{"compound": "orthorhombic CaLaGa4", "space_group": "Imm2", "method": "r²SCAN", "mean atomic volume [Å³/atom]": 22.1}
{"compound": "trigonal MgCd7SSe7", "space_group": "P3m1", "method": "HSE06", "lowest Γ-point phonon frequency excluding acoustic modes (imaginary reported as negative) [cm⁻¹]": 18.37}
{"compound": "Sn2SSe3", "space_group": "Pm", "method": "rVV10", "formation enthalpy [eV/atom]": -0.35}
{"compound": "trigonal TiMoSi2C4", "space_group": "P3m1", "system": "at 16 gigapascals", "method": "vdW-DF2", "N(E) within ~0.2 eV of EF [states/eV per atom]": 0.241}
{"compound": "orthorhombic Cu3AsS4", "space_group": "Pmn21", "system": "(100) plane strained biaxially by +0.5%", "method": "r²SCAN", "ΔE vs. the undeformed cell [meV per atom]": 0.432, "mean in-plane stress σ∥ (positive = tensile) [GPa]": 0.765}
{"compound": "monoclinic In2GaAlP3Sb", "space_group": "Cm", "method": "HISS", "harmonic mean of the directional hole effective masses [m0]": 0.218, "highest zone-center phonon frequency of the computed cell [cm⁻¹]": 397.9, "ΔH_mix relative to In3AlP3Sb (R3m) and Ga3AlP3Sb (R3m) [meV per atom]": 13.05}
{"compound": "tetragonal WRu2Ni", "space_group": "P4/mmm", "system": "+2% [001] uniaxial strain, lateral dimensions fixed", "method": "r2SCAN+rVV10", "computed band gap Eg [eV]": 0.00}
{"compound": "tetragonal Ag2CdZrTe4", "space_group": "I-42m", "method": "PBEsol", "mean atomic volume [Å³/atom]": 32.6}